Calculated properties

At the HSE06 level, an interstitial hydrogen atom adjacent to a vacant aluminum site in 2H-aluminum nitride (charge 0, spin 1, about Cs symmetry, nucleus: Al with 4 N at 1.87 to 1.89 Å, 1.87 Å from the atom with the most spin, mean of 2 alike, the lower in isotropic coupling's size of 2 such) (remark: the isotropic part lacks core polarization) shows a smallest-magnitude principal value of the ²⁷Al hyperfine tensor of -12.5 MHz, a principal ²⁷Al hyperfine coupling of second-largest magnitude of -13.7 MHz and a ²⁷Al principal hyperfine constant Aii (largest in magnitude) of -13.9 MHz.